First-principles data

Calculations on La3BiO6 (Ibca) with r2SCAN yield a shear modulus of 34 GPa and a Young modulus of 94 GPa. Calculations on Sr2CaZr3O9 (P4/mmm) with HSE06 yield a calculated Eg^dir of 5.30 eV. Measurements on CaTe2O5 (phase not stated) find a static permittivity of 19.3 (ceramic, at 10 GHz). Calculations on CaTe2O5 (P21/c) with r2SCAN yield a total (electronic + ionic) dielectric constant of 13. With r2SCAN, we obtain for TaRu2Pt (P4/mmm) a volumetric mass density of 16.27 g cm⁻³, a decomposition energy (negative if stable) of -12 meV/atom, a cohesive energy of 7.06 eV/atom and a density of states at the Fermi energy of 0.70 per eV per atom.